DFT results

According to DFT-r2SCAN, germanium on the titanium site (GeTi) in C15 TiCo₂ (space group Fd-3m) (25% Ge-doped) has a density of states within about 0.4 eV of the Fermi energy of 1.320 states/eV per atom.
At the DFT-HSE06 level, manganese on the iridium site (MnIr) in LaTa₂Ir₂ (space group I4/mmm) (sublattice concentration 1/10) shows a density of states within about 0.4 eV of the Fermi energy of 0.510 states/eV per atom.
According to HSE12, potassium on the lanthanum site (KLa) in La₃TiBi₅ (space group P6₃/mcm) (sublattice concentration 1/12) (remark: doubtful) has a density of states within about 0.4 eV of the Fermi energy of 0.279 states/eV per atom.
At the DFT (LDA) level, bromine on the sulfur site (BrS) (next to 2 Cr and 1 Sb) in chromium antimony trisulfide (CrSbS₃) (space group Pnma) (sublattice concentration 1/24) (remark: doubtful: the moment doesn't fit the electron count, so bands are partly filled on this k-mesh) shows a total magnetization of the cell of 24.53 μB and a maximum atom-resolved spin moment of 3.257 μB.
At the PET-MAD-S 1.6 (machine-learned potential) level, YPtGa₄ (space group Cmcm) shows a formation enthalpy of -0.7 eV/atom.
At the DFT-r2SCAN level, a neutral vacancy on the germanium sublattice (VGe) in BaAu₂GeSn (space group P4/nmm) (relative to the pure elements, supercell of 30 atoms) shows an energy of formation of 1.2 eV.
At the DFT-HSE06 level, a neutral Ge-on-Si antisite (site 2 of 2) in SnGe3Si (space group Cm) (30-atom cell, from the pure elements) (remark: doubtful: it includes the strain energy of another functional's geometry) shows an energy of formation of -0.1 eV.
At the DFT-HSE06 level, V₅Cr₃(110) (space group P4/mmm) (6.1 Å slab) shows a density of states within about 0.2 eV of the Fermi energy of 0.741 states/eV per atom.
According to DFT-HSE06, a (0001) film of Mg3YCu3 (about 9 Å thick (on the ordered crystal's own axes)) has a work function of 3.6 eV.
At the LAK level, Nb2AsP (space group Cm) shows a density of states within about 0.4 eV of the Fermi energy of 0.232 states/eV per atom.
At the BEEF-vdW level, a 2D form of BiIn₃Sb₂Te₉ (space group Cm) (2 monolayers) shows a computed band gap Eg of 0.2 eV.
According to DFT-HSE06, P substituting for Sb in Na2AuSb (space group Cmcm) (1 in 8) has a computed largest spacing between adjacent energy levels near the Fermi level of 0.650 eV and a computed highest occupied to lowest unoccupied eigenvalue gap of 0.650 eV.
At the DFT-r2SCAN level, TiTa₈(110) (space group I4/mmm) (13.9 Å slab) shows a work function of 4.9 eV.
At the r2SCAN+D3(BJ)-ATM level, Sc₆TeO₁₂ (space group R-3) shows a formation enthalpy of -3.4 eV/atom.
At the DFT (LDA) level, Pb₄CdS₅(010) (space group Immm) (11.7 Å slab) shows an electron affinity of 3.5 eV.
According to MS-PBEl, a (100) slab of potassium monophosphide (KP) (space group P2₁2₁2₁) (9.0 Å slab) has an electron affinity of 2.2 eV.